Simulation summary

- octafluorocyclobutane adsorbed on bare bixbyite In2O3(111), coverage 0.56 per nm², intact: r2SCAN+rVV10 (remark: not checked against measurements) E_ads (negative for stable adsorption) -0.63 eV
- (0001) face of AlN with three quarters of its outermost aluminum atoms bound to NH₂ and the remainder to NH₃, C atom (bonded to 3 H and Al; one of 2 alike) of intact adsorbed AlMe2(OiPr), coverage 1.00 per nm²: HSE06 ΔSCF on r2SCAN+rVV10 geometries (remark: its lab check passed, but had no case like this; the slab has an unscreened polarization field; the slab's own field lowers the top's lines by roughly 0.55 eV against the substrate's) C 1s binding energy (referenced to the vacuum level of the adsorbate-free surface, calibrated to one measured line) 287.26 eV
- dissociation of adsorbed cyclo[CCH₂CH₂CHCHCH₂CH₂CH] into cyclo[CCCH₂CH₂CHCHCH₂CH₂]* and H* on Ru(0001): harmonic transition-state theory on r2SCAN+rVV10//rev-vdW-DF2 (remark: the same calculation in rev-vdW-DF2 missed its lab check on barriers) log10 k_f(200 °C) in s⁻¹ 13.0, log10 k_f(300 °C) in s⁻¹ 13.1, log10 k_f(400 °C) in s⁻¹ 13.1, log10 of the site-normalized backward rate constant in s⁻¹ at unit coverages, 300 °C 7.1
- pristine Ir(111), In atom (in C2H6In; bonded to 2 C, and to 3 Ir of the surface) of the adsorbed product of the step InMe3 → InMe2* + Me*, coverage 0.98 per nm²: PBEsol ΔSCF on r2SCAN+rVV10 geometries (remark: not checked against measurements; the product may have lower forms) core-level In 3d5/2 binding-energy shift (relative to In bonded to 3 C in gaseous InMe3, after adding the adsorbate-free surface's work function) -1.42 eV
- amorphous indium gallium oxide (2:1 In:Ga) with one O replaced by N: DFT-r2SCAN (remark: a learned potential made the glass; not checked against measurements, and a related check on crystals missed; the sites that gave a value needn't be typical) site-to-site standard deviation of the oxygen vacancy filling energy (from ½N₂, charge 0 → -1, E_F at the conduction band minimum) 0.62 eV, site-to-site standard deviation of the oxygen vacancy filling energy (from ½N₂, charge +2 → -1, E_F at the conduction band minimum) 0.68 eV
- bare W(110), reaction [C4H10O3P]H* + Hf(NMe2)4 → [C4H10O3P]Hf(NMe2)3* + HNMe2 (Hf(NMe2)4 = tetrakis(dimethylamido)hafnium) at a full inhibitor layer of butylphosphonic acid (bound by BuPO3H2 → PC4H10O3* + ½ H2; 5.4 per nm²), less one molecule per cell,, 1.48 nm² cell, gas at 10 Pa: transition-state theory on rev-vdW-DF2//r2SCAN+rVV10 (remark: not checked against measurements; a chelated product may be lower; a product has no bond to the surface, and might desorb; the reference layer relaxed to a lower form; with estimated vibrations) log10 of the rate constant of the reverse reaction in s⁻¹ at 250 °C 10.9
- F-terminated monoclinic HfO₂(001) (7.6 bridging F/nm²), Hf atom (bonded to 4 Cl, and to O and F of the surface) of intact adsorbed HfCl4, coverage 0.95 per nm²: r2SCAN+rVV10 (remark: one of several forms of this termination; the surface is metastable, as it has a lower form) shortest Hf-Cl bond distance 2.30 angstrom, longest Hf–Cl bond length 2.51 angstrom, length of the Hf-O bond to the substrate 2.06 angstrom, length of the Hf-F bond to the substrate 2.49 angstrom, Δz above the uppermost heavy atom of the adsorbate-free surface 1.7 angstrom
- gas-phase reaction As(OMe)3 + H2O → As(OH)(OMe)2 + MeOH: r2SCAN-D4//PBE0-D3(BJ) (remark: not checked against measurements) molar enthalpy of reaction, Δ_rH_m, at 298 K 0.0 kJ/mol
- tin-doped 4H-SiC (P6_3mc) containing 3.0×10²¹ cm⁻³ of substitutional Sn_Si (6.25% of that sublattice), periodic array of neutral dopants, site beside 4 C (hexagonal), at the undoped r2SCAN lattice, site symmetry 3m, no spin-orbit coupling: DFT-r2SCAN (remark: not checked against measurements; another form is close in energy, and other methods may prefer it) change in energy on doping of the lowest level arising from the conduction band edge splitting -0.088 eV, Bloch spectral weight of the lowest-lying level of the split CB edge 23 %, ΔE_C on doping, 2nd-lowest sublevel of the split edge 0.057 eV, fraction of conduction-band-edge spectral weight in the second lowest of the split levels 45 %, dopant-induced energy shift of the third-lowest level arising from conduction-band-edge splitting 0.243 eV, spectral weight of the third-lowest level into which the conduction band edge splits 18 %
- reaction Al(hfac)Cl* → Al(hfac)* + Cl* on Al-terminated θ-CuAl2(001), hfac: hexafluoroacetylacetonate: optB88-vdW//rev-vdW-DF2 (remark: this method puts whole depositions too far uphill) reaction energy with each species adsorbed separately 0.75 eV
- β-Si₃N₄(101̄0) surface with 4.5 NH₂/nm² and 4.5 NH/nm², reaction N-H* + Hf(NMe2)4 → N-Hf(NMe2)3* + HNMe2 (first ligand exchange), 1.32 nm² cell: transition-state theory on r2SCAN+rVV10 (remark: this method missed its lab check on barriers) log10 of the rate constant in s⁻¹ from the adsorbed state at 100 °C 9.7, log10 of the rate constant in s⁻¹ from the adsorbed state at 200 °C 10.3, log10 of the rate constant in s⁻¹ from the adsorbed state at 300 °C 10.7, log10 of the rate constant in s⁻¹ from the adsorbed state at 400 °C 11.0
- (111) face of silicon with every top atom singly terminated by hydrogen and a subsequent HCl loading of 1.7 nm⁻², recoil ejection of SiH2 from the surface, kick along the outward normal to the group SiH2 as a whole, which has 2 Si-Si bonds to the surface and whose Si lies 0.93 Å below the highest atom, 1.15 nm² cell at 0 K: PBEsol on r2SCAN geometries (remark: the same calculation in r2SCAN missed its lab check on differences between elements' cohesive energies) frozen-fragment dissociation energy for loss of neutral SiH₂ 5.11 eV
- OH-terminated anatase TiO₂(001) (4.7 terminal OH nm⁻²), C atom (in C9H21O6Ti; bonded to 3 H and C; one of 6 alike) of the adsorbed product of the step O-Ti(OiPr)3* + O3 → O-Ti(OiPr)2(OCMe2-OOOH)* (earlier: Ti(OiPr)4 binds at O-H and loses OiPr as iPrOH), coverage 0.78 per nm²: HSE06 ΔSCF on r2SCAN+rVV10 geometries (remark: its lab check passed, but had no case like this; the real surface's full reconstruction is left out; the product may have lower forms) C 1s binding energy (referenced to the vacuum level of the adsorbate-free surface, calibrated to one measured line) 289.95 eV
- atomic O on Cp-precovered Rh(111) (1.9 Cp/nm²), 1.57 nm² cell: rev-vdW-DF2 Bader net charge Q_ads -0.79 e, adsorption-induced work function shift Δφ 0.07 eV, largest harmonic frequency of the adsorbed species 478 1/cm
- Σ3 (11 11 1̄)/(115)[11̄0] asymmetric tilt grain boundary in fcc Cu: DFT-PBEsol (remark: not checked against measurements; may depend on the cell's size) separation work 3.43 J/m^2
- gas-phase dissociation ZnMe(OEt) → Zn(OEt) + CH3: B2GP-PLYP-D3(BJ)//ωB97X-D3(BJ) (remark: not checked against measurements) bond dissociation energy at 0 K 3.14 eV
- a-In-Ga-O (cation ratio In:Ga = 1:1), In atom (bonded to 6 O; 3.15 Å from the defect) at interstitial H (charge -1; as a hydroxyl; nearest metals Ga at 2.4 Å, In at 2.6 Å, Ga at 2.9 Å, Ga at 3.0 Å and Ga at 3.1 Å): DFT-r2SCAN (remark: such values missed their lab check, which had only other elements; a learned potential made the glass; metals trap two of the electrons, and in HSE06 such forms are almost never as stable as charge +1; includes a lasting rearrangement of the glass; the sign means little, as η is near 1) ¹¹⁵In nuclear quadrupole coupling constant (C_Q) -122 MHz, electric-field-gradient (EFG) asymmetry η 0.96
- wurtzite CdS (P6₃mc), titanium interstitial (Tiᵢ): r2SCAN+rVV10 (remark: the spin is unsure; a lower state may be missing) N_unpaired (q = +3) 1, N_unpaired (q = +2) 2, N_unpaired (q = +1) 3, Ti site-projected magnetic moment inside the PAW augmentation sphere, defect charge +3 0.93 Bohr magnetons, Ti site-projected magnetic moment inside the PAW augmentation sphere, defect charge +2 1.61 Bohr magnetons, Ti site-projected magnetic moment inside the PAW augmentation sphere, defect charge +1 1.85 Bohr magnetons
- diamond (C), carbon self-interstitial (Cᵢ), charge +1, spin 1/2, about D2 symmetry, nucleus: C with 4 C at 1.51 to 1.55 Å, 2.19 Å from the atom with the most spin, mean of 4 alike: DD-PBE0 on HSE06 geometries carbon-13 contact hyperfine coupling 9.96 MHz, dipolar ¹³C hyperfine coupling constant T (A∥ = a_iso + 2T) 0.88 MHz, Voronoi spin population of the atom 0.004 electrons
- a 5-layer stack of MoS2 in AbA BcB AbA BaB AcA stacking, sites lettered from the bottom, anions in capitals: rev-vdW-DF2 (remark: not checked against measurements) van der Waals gap between the facing atomic planes of layers 1 and 2 from the bottom 3.018 angstrom, van der Waals gap between the facing atomic planes of layers 2 and 3 from the bottom 3.018 angstrom, van der Waals gap between the facing atomic planes of layers 3 and 4 from the bottom 3.042 angstrom, van der Waals gap between the facing atomic planes of layers 4 and 5 from the bottom 3.019 angstrom
- AlNi (Pm3̄m), interstitial chlorine diffusion, under 1 bar each of HCl and H2, as if the solution stayed dilute and no compound formed: PBEsol + harmonic transition-state theory on rescaled r2SCAN geometries and vibrations (remark: not checked against measurements; the small cell strains the interstitial, raising its energy; the small cell strains the saddle, raising its energy) log10 permeability in atoms/(m·s) at 100 °C -68.8, log10 permeability in atoms/(m·s) at 400 °C -30.4, log10 permeability in atoms/(m·s) at 800 °C -12.5
- fluorinated (1̄11) facet of m-HfO₂ carrying 18.3 F per square nanometre, top Hf atom (originally bonded to already come out onto the surface, 6.3 Å from its site, and has 6 F) carrying 4 hfac (the surface has 4 F fewer), in a rebuilt form of the surface, 1.31 nm² cell: r2SCAN+rVV10 (remark: crowded by its periodic images; the surface has many rebuilt forms, and lower ones may exist; the surface is metastable, as it has a lower form) Bader charge on Hf 2.85 e, combined Bader charge of the ligands -2.78 e, distance the Hf atom is displaced outwards 1.01 angstrom, shortest Hf–surface bond length 2.10 angstrom, N_b(Hf–surface), remaining 1
- reaction LaCl₃(NH₃)(g) + e⁻ → LaCl₃⁻(g) + NH₃(g): CCSD(T)//ωB97X-D3(BJ) (remark: not checked against measurements) reaction threshold energy from thermochemistry at 0 K -0.26 eV
- free-standing (100) film of 8 cation layers cut from body-centred tetragonal (P42/mnm) GaN, indexed on a 5.5 × 5.5 × 3.2 Å cell, bare: r2SCAN+rVV10 (remark: not checked against measurements) ⟨q_Bader⟩ of cations in cation layer 1 (surface layer = 1, average of both faces) 1.60 e, ⟨q_Bader⟩ of cations in cation layer 2 (surface layer = 1, average of both faces) 1.63 e, ⟨q_Bader⟩ of cations in cation layer 3 (surface layer = 1, average of both faces) 1.63 e, ⟨q_Bader⟩ of cations in cation layer 4 (surface layer = 1, average of both faces) 1.63 e
- wurtzite BeO (P63mc), La on Be's site: r2SCAN with HSE06 band edges (remark: the carriers may be the host's own; a further charge may be stable; this method missed its lab check) maximum stable charge state 1 e
- alpha-Al2O3 (R-3c), P on Al's site, with the pure elements as reservoirs: rev-vdW-DF2 with HSE06 band edges (remark: not checked against measurements) defect formation energy with E_F halfway between the VBM and CBM 6.20 eV, thermodynamically stable charge state at E_F = E_VBM + E_g/2 2 e
- CuCl₂(001), reaction Cu(OCH3)2* → Cu vacancy + Cu(OCH3)2(g) at a top Cu atom (originally bonded to 4 Cl), 1.67 nm² cell: r2SCAN+rVV10 (remark: not checked against measurements; a lower magnetic state may exist; a state may be metastable) desorption energy (E_des) of the etch product 4.17 eV
- gas-phase dissociation EtC≡CEt → CH3CH2CC + C2H5, parent molecule: 3-hexyne: ωB97M-V//ωB97X-D3(BJ) (remark: not checked against measurements) bond dissociation energy at 0 K 5.42 eV
- the reaction C2H5* → C2H4* + H* on Pt(111): harmonic transition-state theory on rev-vdW-DF2 (remark: this method missed its lab check on barriers) log10 k_f(200 °C) in s⁻¹ 7.0, log10 k_f(300 °C) in s⁻¹ 7.9, log10 k_f(400 °C) in s⁻¹ 8.6, log10 of the site-normalized backward rate constant in s⁻¹ at unit coverages, 300 °C 5.1
- amorphous In-Ga-Zn oxide (In:Ga:Zn = 10:1:1), O atom (bonded to 4 In at 2.05 to 2.62 Å), defect-free, quenched sample 3: HSE06 on r2SCAN geometries (remark: such values missed their lab check; a learned potential made the glass) nuclear quadrupole coupling constant C_Q of ¹⁷O 4.11 MHz
- HNMe2 adsorbed on bare α-quartz SiO2(0001), closed by siloxane bridges, coverage 0.70 per nm², intact: HSE06-D3//r2SCAN+rVV10 (remark: not checked against measurements) E_ads (negative for stable adsorption) -0.33 eV
- the gas-phase reaction RuCpMe(CO)2 → RuCpMe(CO) + CO: a collision-limit estimate on ωB97M(2)//PBE0-D3(BJ) (remark: not checked against measurements) log10 of the upper limit to the high-pressure-limit rate constant (s⁻¹) at 200 °C -4.7, log10 of the upper limit to the high-pressure-limit rate constant (s⁻¹) at 300 °C -0.7, log10 of the upper limit to the high-pressure-limit rate constant (s⁻¹) at 400 °C 2.2